Calculations on Hf$_{3}$TiAl$_{2}$C$_{2}$ (space group P3m1) with r2SCAN yield a resistivity ρ at 300 K of 14.8 micro-ohm cm.
With HSE06, we obtain for Ca$_{2}$Ga$_{2}$Al$_{2}$Se$_{7}$S (space group Pm) (remark: doubtful) a hole effective mass (harmonic mean over directions) of 1.092 mₑ.
Calculations on Co$_{2}$RhAl$_{3}$ (space group Cmmm) with PET-OMat-S (machine-learned potential) yield an average volume per atom of 12.3 Å3/atom.
With PBEsol, we obtain for PbB$_{2}$Se$_{2}$S$_{2}$ (space group C2) a mean electronic dielectric constant ε$_{∞}$ of 9.105 and an orientationally averaged refractive index in the long-wavelength limit of 3.018.
With r2SCAN, we obtain for V$_{4}$CrFe (space group P4/mmm) ((001) biaxial strain, ε = -1%) an average volume per atom of 12.1 Å3/atom.
With PET-OMat-S (machine-learned potential), we obtain for HgAl$_{4}$Sb$_{4}$S (space group R3m) a bulk elastic modulus of 47 GPa.
With HSE06, we obtain for TaWCu$_{2}$ (space group Pm) a density of states within about 0.2 eV of the Fermi energy of 0.425 states/eV per atom, an avg. Fermi velocity v$_{F}$ of 4.626 10⁵ m/s, an isotropic shear modulus μ (Hill approximation) of 48.33 GPa, a modulus of elasticity (Hill average) of 133.9 GPa, a Poisson's ratio (Voigt–Reuss–Hill average) of 0.386 and a v$_{L}$ (polycrystal) of 4.280 km s⁻¹.
With revTPSS, we obtain for SrAuZnGa (space group R3m) a density of states within about 0.2 eV of the Fermi energy of 0.590 states/eV per atom and an avg. Fermi velocity v$_{F}$ of 5.179 10⁵ m/s.
Calculations on Ba$_{4}$SiGeS$_{4}$Se$_{4}$ (space group Pm) (+1.5% strain applied along the [010] axis) with r2SCAN yield an a of 6.952 Å, a length of lattice vector b of 6.983 Å, a unit cell dimension c of 9.024 Å, a crystallographic density D$_{x}$ of 4.380 g/cm³, a mean nearest-neighbour (NN) spacing of 2.509 Å and a minimum first-shell coordination distance d$_{min}$ of Ba of 3.204 Å.
With PBEsol, we obtain for Si4GeSn3 (space group R3m) (-1% biaxial strain in the (0001) plane) a density of states within about 0.2 eV of the Fermi energy of 0.213 states/eV per atom, an energy relative to the unstrained structure of 2.073 meV atom⁻¹ and a mean in-plane normal stress in the tension-positive convention of -1.205 GPa.
With PBEsol, we obtain for Hf$_{3}$NbN$_{4}$ (space group Pmmm) a bulk elastic modulus of 292 GPa.
Calculations on BaZnCu (space group P$\bar{6}$m2) with vdW-DF2 yield an enthalpy of formation of -0.38 eV atom⁻¹.
Calculations on MgZn$_{2}$O$_{3}$ (space group P3m1) with PBEsol yield an enthalpy of formation of -1.89 eV atom⁻¹.
Calculations on Al$_{3}$N$_{2}$Sb (space group I$\bar{4}$m2) with HISS yield a theoretical electronic band gap of 0.00 eV.
With OFR2, we obtain for Mn$_{2}$RuSi (space group F$\bar{4}$3m) (remark: doubtful) a net magnetization of 0.50 μB per atom.
Calculations on Mg2BN2Cl (space group C2/c) with r2SCAN yield a softest optical mode frequency at q = 0 (negative if unstable) of 66.55 1/cm, a mean electronic dielectric constant ε$_{∞}$ of 3.173 and an orientationally averaged refractive index in the long-wavelength limit of 1.781.